1. polar Pca2₁ phase of ZrO2 with 6.25 cat.% Y and compensating vacancies on 1.56% of O sites, +3% biaxially strained (001) film, disorder represented by a single Zr30Y2O63 SQS, concerted polarization flip via Pbcm as the oxygens pass between cations from one side of their plane to the other: r2SCAN+rVV10 volume per cation site (at the transition state) 34.43 Å³, calculated band gap (at the transition state) 3.2 eV
2. polar orthorhombic (Pca21) ZrO2, (011) growth plane, -2% biaxial strain: r2SCAN+rVV10 volume per cation site 33.17 Å³, mean polar displacement of the anions from their fluorite sites 0.301 Å, mean in-plane stress (positive if tensile) -7.7 GPa
3. ZrO2 in the polar orthorhombic Pca2_1 structure with Al replacing 6.25% and Ga replacing 6.25% of the cations, charge-balanced by vacancies on 3.12% of the O sites, σ = 0, single SQS configuration, Zr28Al2Ga2O62: r2SCAN+rVV10 (remark: the polar phase is strongly distorted) volume per cation site 33.56 Å³, mean polar displacement of the anions from their fluorite sites 0.173 Å
4. wurtzite-type GaN with boron substituted on 16.7% of the cation sites, (0001) film with ε_xx = ε_yy = -3% in the film plane, one Ga40B8N48 SQS supercell, all dipoles reversed together via the layered hexagonal structure: r2SCAN+rVV10 volume per cation site (at the transition state) 22.71 Å³, c/a ratio (at the transition state) 1.986, calculated band gap (at the transition state) 2.3 eV
5. Ce-substituted Pca2₁ Hf0.5Zr0.5O2, 6.25% of cation sites, coherent with the (001) plane of the polar phase at -2% biaxial strain, in its own most stable orientation, one SQS supercell (Hf15Zr15Ce2O64): r2SCAN+rVV10 volume per cation site 33.92 Å³, mean in-plane stress (positive if tensile) -0.9 GPa
6. planar-constrained hexagonal h-Al0.67Sc0.33N with 16.7% of the cations replaced by La, Al24Sc16La8N48 SQS supercell, one configuration, coherent with wurtzite (0001) at -3% biaxial strain: r2SCAN+rVV10 volume per cation site 25.44 Å³, c/a ratio 1.614, mean in-plane stress (positive if tensile) -14.0 GPa
7. polar orthorhombic (Pca21) HfO2 with Ba on 3.12% of the cation sites and compensating vacancies on 1.56% of the O sites, (001) film at +3% biaxial strain, one quasi-random Hf31BaO63 cell: r2SCAN+rVV10 volume per cation site 34.94 Å³, mean polar displacement of the anions from their fluorite sites 0.237 Å, mean in-plane stress (positive if tensile) 10.4 GPa
8. wurtzite GaN with B on 4.17% of the cation sites, (0001) film at +1% biaxial strain, one quasi-random Ga46B2N48 cell, uniform polarization reversal through the layered hexagonal structure: r2SCAN+rVV10 volume per cation site (at the transition state) 22.11 Å³, c/a ratio (at the transition state) 1.584, calculated band gap (at the transition state) 2.4 eV
9. Hf0.5Zr0.5O2 in the polar orthorhombic Pca2_1 structure with Al replacing 6.25% and Si replacing 3.12% of the cations, charge-balanced by vacancies on 1.56% of the O sites, zero external stress, one special quasi-random Zr15Hf14Al2SiO63 cell, domain-wall-free switching with interchange of the spacer and polar layers: r2SCAN+rVV10 (remark: the polar phase is strongly distorted) volume per cation site (at the transition state) 33.07 Å³, calculated band gap (at the transition state) 4.0 eV
10. wurtzite Zn0.67Mg0.33O with uncompensated vacancies on 6.25% of the O sites, stress-free, one quasi-random Zn32Mg16O45 cell, uniform polarization reversal through the layered hexagonal structure: r2SCAN+rVV10 volume per cation site (at the transition state) 21.76 Å³, c/a ratio (at the transition state) 1.281, calculated band gap (at the transition state) 2.1 eV
11. charge-compensated Be-doped tetragonal HfO2 (P42/nmc) with Be on 6.25% of cation sites and vacancies on 3.12% of O sites, σ = 0, single SQS configuration, Hf30Be2O62: r2SCAN+rVV10 (remark: the tetragonal cell is distorted, and is tetragonal only on average) volume per cation site 32.83 Å³
12. polar orthorhombic (Pca21) Hf0.5Zr0.5O2, (001)-oriented film at +1% epitaxial strain, biaxial, one Hf16Zr16O64 special quasirandom structure, uniform switching in which polar layers become spacers and vice versa: r2SCAN+rVV10 volume per cation site (at the transition state) 34.07 Å³, calculated band gap (at the transition state) 4.9 eV
13. charge-compensated Ca-doped tetragonal HfO2 (P42/nmc) with Ca on 3.12% of cation sites and vacancies on 1.56% of O sites, coherent with the (001) plane of the polar phase at -1% biaxial strain, in its own most stable orientation, one SQS supercell (Hf31CaO63): r2SCAN+rVV10 volume per cation site 32.72 Å³, mean in-plane stress (positive if tensile) -3.9 GPa
14. tetragonal (P42/nmc) HfO2 with Ca on 3.12% of the cation sites, compensating vacancies on 1.56% of the O sites and uncompensated vacancies on 1.56% of the O sites, stress-free, one quasi-random Hf31CaO62 cell: r2SCAN+rVV10 (remark: the tetragonal cell is distorted, and is tetragonal only on average) volume per cation site 33.12 Å³
15. ZrO2 in the antipolar Pbca structure with a cation-site Ge doping level of 6.25%, coherent with the (001) plane of the polar phase at -3% biaxial strain, in its own most stable orientation, one SQS supercell (Zr30Ge2O64): r2SCAN+rVV10 volume per cation site 33.04 Å³, mean in-plane stress (positive if tensile) -2.1 GPa
16. wurtzite-type Al0.75Sc0.25N with lanthanum substituted on 16.7% of the cation sites, (0001) film, equibiaxial strain 0%, one SQS realization, cell contents Al28Sc12La8N48: r2SCAN+rVV10 volume per cation site 25.51 Å³, c/a ratio 1.548, mean internal parameter u 0.3928, mean in-plane stress (positive if tensile) 0.0 GPa
17. wurtzite-type AlN with indium substituted on 33.3% of the cation sites, (0001) film biaxially strained by +1%, one Al32In16N48 SQS, P reversal in 48 f.u., lowest path found, path unconstrained: r2SCAN+rVV10 volume per cation site (at the transition state) 24.57 Å³, c/a ratio (at the transition state) 1.617, calculated band gap (at the transition state) 2.1 eV
18. polar Pca2₁ phase of HfO2 with 6.25 cat.% Ca and compensating vacancies on 3.12% of O sites, (111) film, equibiaxial strain 0%, one SQS realization, cell contents Hf30Ca2O62: r2SCAN+rVV10 volume per cation site 33.47 Å³, mean polar displacement of the anions from their fluorite sites 0.267 Å, mean in-plane stress (positive if tensile) 0.2 GPa
19. rock-salt AlN co-doped with 8.33 at.% Ca and 4.17 at.% V (cation basis), σ = 0, single SQS configuration, Al42Ca4V2N48: r2SCAN+rVV10 volume per cation site 17.52 Å³
20. polar o-HfO2 co-doped on the cation sublattice with Y (6.25%) and Ta (6.25%), zero stress, single Hf28Y2Ta2O64 SQS, homogeneous polarization switching via Pbcm, O ions crossing the cation planes: r2SCAN+rVV10 volume per cation site (at the transition state) 32.53 Å³, calculated band gap (at the transition state) 4.3 eV
21. polar o-Hf0.5Zr0.5O2 co-doped on the cation sublattice with La (6.25%) and Ta (6.25%), (001) film, equibiaxial strain 0%, one SQS realization, cell contents Hf14Zr14La2Ta2O64: r2SCAN+rVV10 volume per cation site 34.13 Å³, mean polar displacement of the anions from their fluorite sites 0.278 Å, mean in-plane stress (positive if tensile) 0.1 GPa
22. polar o-HfO2 co-doped on the cation sublattice with Al (12.5%) and Ta (12.5%), zero external stress, one special quasi-random Hf24Al4Ta4O64 cell, domain-wall-free switching with interchange of the spacer and polar layers: r2SCAN+rVV10 volume per cation site (at the transition state) 33.69 Å³, calculated band gap (at the transition state) 4.3 eV
23. polar orthorhombic (Pca21) ZrO2 with Ca on 3.12% of the cation sites and compensating vacancies on 1.56% of the O sites, (111) film at +2% biaxial strain, one quasi-random Zr31CaO63 cell, lowest unconstrained path found for polarization reversal in 32 formula units: r2SCAN+rVV10 volume per cation site (at the transition state) 34.48 Å³, calculated band gap (at the transition state) 4.3 eV
24. polar Pca2₁ phase of Hf0.5Zr0.5O2 with 9.38 cat.% Ca and compensating vacancies on 4.69% of O sites, σ = 0, single SQS configuration, Zr15Hf14Ca3O61: r2SCAN+rVV10 (remark: a more distorted form of the stress-free polar phase is lower) volume per cation site 34.09 Å³, mean polar displacement of the anions from their fluorite sites 0.215 Å
25. monoclinic (P21/c) ZrO2 with Ga on 6.25% of the cation sites and compensating vacancies on 1.56% of the O sites, clamped to the polar phase's (001) plane at -1% biaxial strain, in its own lowest orientation, one quasi-random Zr30Ga2O63 cell: r2SCAN+rVV10 volume per cation site 34.31 Å³, mean in-plane stress (positive if tensile) -4.1 GPa
26. polar Pca2₁ phase of ZrO2 with 18.8 cat.% Sc and compensating vacancies on 4.69% of O sites, zero stress, one Zr26Sc6O61 SQS supercell, best unconstrained minimum-energy path found for switching 32 f.u.: r2SCAN+rVV10 (remark: a more distorted form of the stress-free polar phase is lower) volume per cation site (at the transition state) 33.58 Å³, calculated band gap (at the transition state) 3.9 eV
27. polar Pca2₁ phase of Hf0.5Zr0.5O2 with 6.25 cat.% La and compensating vacancies on 1.56% of O sites, (001) film, equibiaxial strain -2%, one SQS realization, cell contents Hf15Zr15La2O63: r2SCAN+rVV10 volume per cation site 33.27 Å³, mean polar displacement of the anions from their fluorite sites 0.298 Å, mean in-plane stress (positive if tensile) -8.9 GPa
28. layered hexagonal phase of AlN containing calcium at 8.33% and hafnium at 8.33% of the cation sites, constrained to stay flat, σ = 0, single SQS configuration, Al40Ca4Hf4N48: r2SCAN+rVV10 volume per cation site 21.21 Å³, c/a ratio 1.269
29. wurtzite AlN co-doped with Zn (8.33% of cation sites) and Ta (4.17% of cation sites), σ = 0, single SQS configuration, Al42Zn4Ta2N48: r2SCAN+rVV10 volume per cation site 21.27 Å³, c/a ratio 1.600, mean internal parameter u 0.3817
30. polar Pca2₁ phase of Hf0.5Zr0.5O2 with 3.12 cat.% Ca and compensating vacancies on 1.56% of O sites, zero stress, single Zr16Hf15CaO63 SQS, homogeneous polarization switching via Pbcm, O ions crossing the cation planes: r2SCAN+rVV10 volume per cation site (at the transition state) 32.90 Å³, calculated band gap (at the transition state) 3.8 eV
31. polar o-ZrO2 co-doped on the cation sublattice with Ga (6.25%) and Nb (6.25%), zero stress, single Zr28Ga2Nb2O64 SQS, homogeneous polarization switching via Pbcm, O ions crossing the cation planes: r2SCAN+rVV10 volume per cation site (at the transition state) 32.66 Å³, calculated band gap (at the transition state) 3.7 eV
32. wurtzite AlN co-doped with Ca (25% of cation sites) and Ti (25% of cation sites), σ = 0, single SQS configuration, Al24Ca12Ti12N48: r2SCAN+rVV10 volume per cation site 24.63 Å³, c/a ratio 1.535, mean internal parameter u 0.3945